Computed values

With r2SCAN, we obtain for a Pd-for-Si substitution (PdSi) in beta-trisilicon tetranitride (spin-polarized, total moment 2 μB at charge state -2 and 1 μB at charge state -3) a ΔQ in the one-dimensional configuration coordinate diagram (-2/-3) of 6.28 amu^½ Å and a maximum displacement of any atom between the q = -2 and q = -3 geometries of 0.70 angstrom.

Calculations on V_O in a-In-Ga-Zn-O (In:Ga:Zn = 1:1:4) with DD-PBE0 (remark: a learned potential made the glass; not checked against measurements; in r2SCAN it would probably ionise first at most sites; a larger cell would probably lower r2SCAN's barrier at most sites) yield a standard deviation over sites of the lowest single-hop vacancy migration barrier, charge 0 of 0.43 eV.

Calculations on the aqueous Al(OH)₂(H₂O)-SbH₂ + HCl reaction (Al–Sb cleavage, AlSb cluster model) (route starting with metal binding of the new group, in 1 M pre-associated etchant with 3 extra explicit solvent waters) with B3LYP-D4/C-PCM (remark: this method missed its lab check; the metal has fewer neighbors than in many solids, so may react far more easily than its film; the metal may hold too few waters; ωB97M-V's barriers on metals are below measured ones) yield a Gibbs energy change at 25 °C on going from the structure at the foot of the ωB97M-V barrier to the one at its top of 45.6 kJ/mol.

Calculations on an ordered substitutional alloy with Al occupying 1/16 of the Si sites in elemental silicon (space group Fd-3m) (neutral Si₁₅Al supercell, space group F-43m, uniaxial tension along [111], all other stress components relaxed) with r2SCAN yield a d(Si–Si) (most elongated Si–Si bond, tensile strain ε = 0%) of 2.375 angstrom, a d(Si–Si) (most elongated Si–Si bond, tensile strain ε = 1%) of 2.387 angstrom, a d(Si–Si) (most elongated Si–Si bond, tensile strain ε = 2.5%) of 2.408 angstrom, a d(Si–Si) (most elongated Si–Si bond, tensile strain ε = 5%) of 2.449 angstrom, a d(Si–Si) (most elongated Si–Si bond, tensile strain ε = 7.5%) of 2.498 angstrom and a d(Si–Si) (most elongated Si–Si bond, tensile strain ε = 10%) of 2.557 angstrom.

Calculations on SiHCl₂ on Ni/Si-terminated NiSi(111) with rev-vdW-DF2 (remark: this method missed its lab check) yield an E_f [HCl(g)/SiH₄(g)/H₂(g) reference] of -2.65 eV.

Calculations on an O atom (bonded to 1 In, 1 Ga and 1 Zn; 3.18 Å from the defect) at an O vacancy (charge 0; the missing O was bonded to 1 In, 1 Ga and 2 Zn; nearest metals Ga at 1.7 Å, Zn at 1.8 Å, Zn at 1.9 Å, In at 2.6 Å and Ga at 3.3 Å) in amorphous In-Ga-Zn oxide (In:Ga:Zn = 3:1:2) with r2SCAN (remark: not checked against measurements; a learned potential made the glass; with the core hole its sign may differ) yield an initial-state O 1s binding energy relative to the average for oxygen in the defect-free film of 0.03 eV and an initial-state O 1s core-level binding energy shift relative to the same atom in the defect-free structure of -0.12 eV.

Calculations on perovskite LaYbO3 (stress-free, space group Pnma, pseudocubic axes a ≤ b ≤ c) with PBEsol (remark: not checked against measurements) yield an avg. ∠M–X–M (X = anion linking MX₆ octahedra) of 141.5 degrees and a greatest deviation of any interaxial angle from 90° of 1.8 degrees.

With scalar-relativistic r2SCAN, we obtain for an isolated pair of neutral S and Cu atoms (lowest electronic state found, relative to the separate atoms) (remark: not checked against measurements) an interaction potential at an internuclear distance of 1.1 Å of 35.08 eV, an interaction potential at an internuclear distance of 1.2 Å of 21.16 eV, an interaction potential at an internuclear distance of 1.3 Å of 12.01 eV, an interaction potential at an internuclear distance of 1.4 Å of 5.981 eV, an interaction potential at an internuclear distance of 1.5 Å of 2.059 eV and an interaction potential at an internuclear distance of 1.6 Å of -0.414 eV.

With ωB97M-V/SMD//B3LYP-D4, we obtain for Si-H bond oxidation by H₂O₂ in water (SiGe cluster model SiH(GeH₃)₂-H) (extra explicit H2O: 3, etchant: 1 M, path: alternative to the lowest found, mechanism: one-step oxidation) (remark: this method missed its lab check; a closed shell was kept, though an open one is lower; probably too high, as this functional overestimates saddles with a long O-O bond) an overall free-energy barrier ΔG‡ (25 °C, largest climb from the reactants or any earlier minimum) of 184.5 kJ/mol.

Calculations on a ferroelectric o-phase (Pca21) HfO₂ (111) layer between two grounded Ru (0001) contacts (4 cation planes thick, hcp Ru strained to fit the film, abrupt single-domain model, polarization counted from cubic fluorite, planes counted from the interface that the polarization points away from) with r2SCAN+rVV10 (remark: not checked against measurements) yield an out-of-plane polar cation–anion displacement in cation layer 1 of 0.16 angstrom, an out-of-plane polar cation–anion displacement in cation layer 2 of 0.19 angstrom, an out-of-plane polar cation–anion displacement in cation layer 3 of 0.18 angstrom and an out-of-plane polar cation–anion displacement in cation layer 4 of 0.23 angstrom.

With r2SCAN, we obtain for the vacancy-Si pair (VO–SiAl) in α-aluminum(III) oxide (net charge +1 e) an O Bader charge (one atom, 2.1 Å from the defect center) of -1.68 e, a mean Bader charge on 3 O atoms at 2.2 Å from the defect centre of -1.67 e, an Al Bader charge (one atom, 2.2 Å from the defect center) of 2.47 e, an Al Bader charge (one atom, 2.4 Å from the defect center) of 2.40 e, an O Bader charge (one atom, 2.7 Å from the defect center) of -1.70 e and an Al Bader charge (one atom, 2.7 Å from the defect center) of 2.47 e.

Calculations on the reaction AlEt3 → C6H14Al* + H* (by C-H scission; AlEt3 = triethylaluminium) at a full inhibitor layer of (dimethylamino)trimethylsilane (bound by SiMe3(NMe2) → SiC5H14N* + ½ H2; 2.0 per nm²) on bare W(110) surface (1.48 nm² supercell) with r2SCAN+rVV10 (remark: not checked against measurements; the top may be a constrained point on the way into the layer) yield a ΔE‡ relative to the separated reactants of 0.14 eV and an ETS(inhibited) − ETS(uninhibited), each at its best site of 2.52 eV.

Calculations on CH₂C(O)CHC(CH₂)O on the Sc/Si-terminated ScSi(010) surface (c < a < b setting) with rev-vdW-DF2 yield a nearest-neighbour C_ads–Sc_surf distance of 2.47 angstrom, a nearest-neighbour O_ads–Sc_surf distance of 2.00 angstrom, a max. C-C bond length (adsorbate) of 1.45 angstrom and an intra-adsorbate C–O bond length of 1.33 angstrom.

Calculations on the gas-phase dissociative electron attachment e⁻ + BCl2(dmp) → BCl(dmp)⁻ (as loosely held pieces) + Cl (dmp: 3-dimethylaminopropyl) with r2SCAN-D4//ωB97X-D3(BJ) (remark: not checked against measurements) yield a thermochemical onset at 0 K of 5.48 eV.

Calculations on Mn on Ga's site in wurtzite GaN (space group P63mc) with r2SCAN yield a Bader charge on Mn for defect charge state q = +2 of 1.69 e, a Bader charge on Mn for defect charge state q = +1 of 1.63 e, a Bader charge on Mn for defect charge state q = 0 of 1.51 e and a Bader charge on Mn for defect charge state q = -1 of 1.30 e.

With r2SCAN-D4//PBE0-D3(BJ), we obtain for the gas-phase reaction Y(iPr-fmd)3 + HF → YF(iPr-fmd)2 + HiPr-fmd (iPr-fmd: N,N'-diisopropylformamidinato) (remark: not checked against measurements) an enthalpy of reaction at 298 K of -30.9 kJ/mol.